We ran GGA-PBEsol on a neutral As vacancy (site 1 of 2) in Cu6As2P3Br3 (space group R3) (28-atom cell, from the pure elements) (remark: doubtful: it includes the strain energy of another functional's geometry) and found that its formation energy E<sub>f</sub> is 0.4 eV.

When the (11-20) surface of CoAg (space group R-3m) (8.1 Å film) is calculated with WC, the WF is 4.0 eV.

When CsK (110) (space group P4/mmm) (12.2 Å film) is calculated with GGA-PBE (remark: doubtful: it includes the strain energy of another functional's geometry), the surface energy per unit area is 0.1 J m-2.

We ran GGA-PBE on PbSbAsO<sub>6</sub> (space group P312) and found that its total (electronic + ionic) dielectric constant is 19.

We ran GGA-PBE on AgLiS (100) (space group Cmcm) (6.8 Å film) and found that its ionization energy is 5.0 eV.

When the (110) surface of GaAs (F-43m) is measured, the surface energy is 0.86 J/m² (zinc-blende, (110) face). We ran SCAN on the (110) surface of zinc-blende GaAs (space group F-43m) (12.2 Å film) (remark: doubtful: it includes the strain energy of another functional's geometry) and found that its surface energy per unit area is 0.7 J m-2.

We ran r2SCAN+rVV10 on Fe<sub>3</sub>CoPtNi (space group P3m1) and found that its density of electronic states g(E) within roughly 0.4 eV on either side of the Fermi level is 0.649 states/eV per atom, its spin polarization P close to the Fermi level is -59.53 % and its largest on-site spin moment is 2.930 Bohr magnetons.

We ran LDA on the (010) surface of InGa4As3Sb2 (space group Cm) (6.3 Å film) (remark: doubtful: the gap is so narrow that the bands may be crossed or inverted) and found that its theoretical band gap is 0.1 eV.

When an Au substitutional on Ni in FeCo<sub>2</sub>Ni (space group P4/mmm) (25% Au) is calculated with GGA-PBEsol, the density of electronic states g(E) within roughly 0.4 eV on either side of the Fermi level is 0.930 states/eV per atom, the spin polarization P close to the Fermi level is -47.61 %, the net spin magnetization integrated over the cell is 24.88 Bohr magnetons and the largest on-site spin moment is 2.618 Bohr magnetons.

When Ti<sub>2</sub>GaAl (space group Pmmm) is calculated with PET-OMat-S (machine-learned potential), the volume is 16 Å3/atom.

When VNbCN (11-20) (space group P3m1) (8.7 Å film) is calculated with GGA-PBEsol, the WF is 4.0 eV.

We ran GGA-PBE on TiS<sub>2</sub> (010) (space group Pca2<sub>1</sub>) (11.8 Å film) (remark: doubtful: the cell may not be fully relaxed) and found that its WF is 5.4 eV.

We ran GGA-PBEsol on a Bi substitutional on Ti in ZrTiO<sub>4</sub> (space group I-4m2) (under -1% of biaxial strain in the (001) plane, 1 in 5) and found that its cell length a is 3.848 Å, its length of lattice vector c is 10.64 Å, its average of the 6 shortest interatomic distances from the doping site is 2.189 Å and its change in average atomic volume is 3.811 %.

We ran MACE-MPA-0 (machine-learned potential) on Ni<sub>2</sub>GeSi (space group P2<sub>1</sub>/m) and found that its formation enthalpy is -0.4 eV per atom.

When HfGeO<sub>4</sub> (100) (space group Cmmm) (6.5 Å film) is calculated with r²SCAN, the electron affinity (EA) is 6.1 eV.

When Hf<sub>2</sub>NbN<sub>3</sub> (10-10) (space group P-3m1) (8.3 Å film) is calculated with PET-OMat-S (machine-learned potential), the surface energy per unit area is 2.2 J m-2.

When a La substitutional on Mg (site 2 of 2) in MgZnO<sub>2</sub> (space group P3m1) (25% La) is calculated with GGA-PBE (remark: doubtful), the net spin magnetization integrated over the cell is 0.094 Bohr magnetons and the largest on-site spin moment is 0.023 Bohr magnetons.

When a Fe substitutional on In in zinc-blende InSb (1 in 16) is calculated with r²SCAN, the theoretical highest occupied to lowest unoccupied eigenvalue gap is 0.083 eV.

We ran LAK on ScAlO<sub>3</sub> (space group R3c) (remark: doubtful: it includes the strain energy of another functional's geometry) and found that its formation enthalpy is -3.6 eV per atom.

We ran r²SCAN on neutral interstitial N in ScGaN<sub>2</sub> (space group P3m1) (36-atom cell, from the pure elements) and found that its formation energy E<sub>f</sub> is 2.4 eV.

When the (001) surface of HfVGe (space group I4/mmm) (7.2 Å film) is calculated with PET-MAD-S 1.6 (machine-learned potential), the surface energy per unit area is 1.9 J m-2.

We ran GGA-PBEsol on a (100)-oriented slab of HfO<sub>2</sub> (about 8 Å thick, with S for the outermost O) and found that its ionization energy is 6.6 eV.

When GeSi<sub>2</sub>N<sub>4</sub> (010) (space group P2<sub>1</sub>/m) (6.0 Å film) is calculated with HSE06@PBE, the theoretical band gap is 3.0 eV.

We ran rigid-ion Morse (force field) on SnSiGeO<sub>6</sub> (space group P1) and found that its polycrystalline transverse sound velocity is 1.905 km s⁻¹ and its Θ<sub>D</sub> (elastic) is 245.7 K.

Experiment gives TiO2 (anatase, I41/amd) a mean surface energy of 0.74 J/m² (anhydrous surface). We ran SevenNet-0 (machine-learned potential) on anatase TiO<sub>2</sub> (100) (3.8 Å film) and found that its surface energy per unit area is 0.4 J m-2.

When Al<sub>2</sub>B<sub>2</sub>P<sub>3</sub>N (space group Fmm2) is calculated with PET-OMat-S (machine-learned potential), the bulk elastic modulus is 134 GPa.

We ran r²SCAN on a neutral Al vacancy (site 2 of 2) in Al2S3 (space group Cc) (30-atom cell) and found that its net spin magnetization integrated over the cell is 1 Bohr magnetons and its largest on-site spin moment is 0.215 Bohr magnetons.

When a sheet of WMoTe4 (space group C2/m) (1 layer) is calculated with r²SCAN, the electron affinity (EA) is 3.7 eV.

When a neutral Te vacancy (next to 3 Sb) in Hg2Sb2Te5 (space group P-3m1) (36-atom cell, from the pure elements) is calculated with LDA (remark: doubtful: it includes the strain energy of another functional's geometry), the formation energy E<sub>f</sub> is 1.3 eV.

We ran r²SCAN on a neutral P vacancy (site 6 of 6) in TaNbP2 (space group Cm) (36-atom cell, from the pure elements) and found that its formation energy E<sub>f</sub> is 4.4 eV.

We ran r²SCAN on Al2In2P2AsSb (space group Pmm2) and found that its theoretical band gap is 1.0 eV.

When a Sn substitutional on Al in CuAlGe<sub>2</sub>P<sub>4</sub> (space group I-4) (1 in 4) is calculated with GGA-PBEsol (remark: doubtful: it includes the strain energy of another functional's geometry), the substitutional energy is 1.8 eV.